{"compound": "aqueous [Hf(NH3)(OH)4(H2O)]", "system": "distorted octahedral, singlet", "method": "B3LYP-D4/C-PCM with no outer waters", "r(Hf–NH₃) [Å]": 2.413, "shortest Hf–OH bond length [Å]": 2.020, "greatest hafnium–oxygen distance to coordinated OH⁻ [Å]": 2.046, "r(Hf–O_water) [Å]": 2.357}